* Al1 Bi2 Fe1 O6 (R-3), (0001)-plane biaxial strain: +1%: DFT-PBE (remark: doubtful) directionally averaged hole effective mass (harmonic mean) 2.615 m_0
* H1 Na1 O1 (R3m), strained +1.5% in shear between [0001] and [11-20]: DFT-PBEsol (remark: doubtful) directionally averaged hole effective mass (harmonic mean) 1.359 m_0
* Ag1 I3 K1 Na1 (Pmm2): PBE+D3 directionally averaged hole effective mass (harmonic mean) 1.296 m_0
* Al1 In2 N3 (Cmc21), (100)-plane biaxial strain: -0.8%: PW91 directionally averaged hole effective mass (harmonic mean) 0.361 m_0, energy difference ΔE with respect to the unstrained lattice 1.656 meV atom⁻¹, average in-plane stress (tensile positive) -2.141 GPa
* Bi5 Sb1 Se1 Te8, 2D form, +2% in-plane biaxial strain: DFT-r2SCAN directionally averaged hole effective mass (harmonic mean) 0.704 m_0, energy difference ΔE with respect to the unstrained lattice 6.008 meV atom⁻¹, mean in-plane 2D stress (positive = tensile) 1.433 N/m
* α-CsSnBr3, (110)-plane biaxial strain: +0.5%: DFT-r2SCAN directionally averaged hole effective mass (harmonic mean) 0.067 m_0, energy difference ΔE with respect to the unstrained lattice 0.158 meV atom⁻¹, average in-plane stress (tensile positive) 0.177 GPa
* La2 O7 Ti2 (Cmc21), ε_biax = +3% in the (001) plane, all other strains zero: DFT-r2SCAN (remark: doubtful) directionally averaged hole effective mass (harmonic mean) 3.716 m_0
* Ag3 Br2 Cl1 (P-3m1): DFT-PBE (remark: doubtful) directionally averaged hole effective mass (harmonic mean) 0.619 m_0
* InBi2FeO6 (R3): DFT-PBEsol (remark: doubtful) directionally averaged hole effective mass (harmonic mean) 1.819 m_0
* Ga1 In1 S3 (Cm): DFT (LDA) directionally averaged hole effective mass (harmonic mean) 0.873 m_0
* wurtzite SiC, -1% axial strain in the [0001] direction: WC directionally averaged hole effective mass (harmonic mean) 0.615 m_0, energy difference ΔE with respect to the unstrained lattice 1.798 meV atom⁻¹, uniaxial stress (+ tensile, − compressive) -5.424 GPa; vs expt.: unstrained SiC (6H, P63mc): hole mass 1 m_e
* Ge1 O7 Sc2 Si1 (Cm), strained +1.5% in shear between [010] and [001]: DFT-PBE (remark: doubtful) directionally averaged hole effective mass (harmonic mean) 3.024 m_0
* KLaSn2O6 (P4/mmm): DFT-r2SCAN (remark: doubtful) directionally averaged hole effective mass (harmonic mean) 1.953 m_0
* HfSi5N8 (I-4): DFT-PBE (remark: doubtful) directionally averaged hole effective mass (harmonic mean) 1.905 m_0
* Pb3HfTi2O9 (Cmmm), at 2 GPa: BLYP (remark: doubtful) directionally averaged hole effective mass (harmonic mean) 0.526 m_0
* ordered Cs0.5Li0.5TaO3 (Pmm2): DFT-PBE (remark: doubtful) directionally averaged hole effective mass (harmonic mean) 1.481 m_0
* In8Te4Se3S, sheet, +3% biaxial strain in its plane: DFT-PBE directionally averaged hole effective mass (harmonic mean) 1.728 m_0, energy difference ΔE with respect to the unstrained lattice 11.09 meV atom⁻¹, mean in-plane 2D stress (positive = tensile) 1.493 N/m
* ordered Sn0.25Si0.75O2 (C2/m): vdW-DF-C09 directionally averaged hole effective mass (harmonic mean) 1.325 m_0
* Ba1 Pb2 S3 (P-3m1): WC (remark: doubtful) directionally averaged hole effective mass (harmonic mean) 0.289 m_0
* Mg1 S1 (P63mc), ε_biax = +2% in the (0001) plane, all other strains zero: DFT (LDA) directionally averaged hole effective mass (harmonic mean) 0.638 m_0, energy difference ΔE with respect to the unstrained lattice 7.397 meV atom⁻¹, average in-plane stress (tensile positive) 2.549 GPa
* ordered In0.75Ga0.25Te (I422): DFT-r2SCAN directionally averaged hole effective mass (harmonic mean) 0.353 m_0
* trigonal Se, -0.75% axial strain in the [11-20] direction: GLLB-SC (remark: doubtful) directionally averaged hole effective mass (harmonic mean) 0.405 m_0; vs expt.: unstrained Se (trigonal, P3121): hole mass 1.4 m_e (density-of-states)
* CdAl2SiO6 (P-3m1): PBE+D3(BJ) directionally averaged hole effective mass (harmonic mean) 1.337 m_0
* La2 O5 Re1 (P4/n): DFT-PBE directionally averaged hole effective mass (harmonic mean) 2.109 m_0
* ordered MoSe1.75Te0.25 (Cm), +1% axial strain in the [001] direction: r2SCAN+D3(BJ) directionally averaged hole effective mass (harmonic mean) 0.969 m_0, energy difference ΔE with respect to the unstrained lattice 0.984 meV atom⁻¹, uniaxial stress (+ tensile, − compressive) 1.601 GPa
* WMo3S8 (Pmm2): DFT-r2SCAN directionally averaged hole effective mass (harmonic mean) 0.729 m_0
* O6 Si2 Sn1 (C2), (001)-plane biaxial strain: -0.75%: DFT-PBE directionally averaged hole effective mass (harmonic mean) 3.106 m_0
* Ca1 Ge1 Hg1 Se3 (P-6): DFT (LDA) directionally averaged hole effective mass (harmonic mean) 0.824 m_0
* Ga7AlP8 (P3m1), -1% biaxial strain in the (0001) plane: DFT-PBEsol directionally averaged hole effective mass (harmonic mean) 0.283 m_0, energy difference ΔE with respect to the unstrained lattice 2.754 meV atom⁻¹, average in-plane stress (tensile positive) -2.075 GPa
* ZrGeSi2O8 (C2/m): DFT-PBE directionally averaged hole effective mass (harmonic mean) 1.534 m_0
* rutile TiO2, strained +3.6% in shear between [110] and [001]: DFT-PBEsol directionally averaged hole effective mass (harmonic mean) 3.150 m_0, energy difference ΔE with respect to the unstrained lattice 4.846 meV atom⁻¹, σ_shear 4.275 GPa; vs expt.: unstrained TiO2 (anatase, I41/amd): hole mass 0.8 m_e (298 K)
* ordered PbHf0.5Ti0.5O3 (P4/mmm): DFT-PBEsol directionally averaged hole effective mass (harmonic mean) 0.423 m_0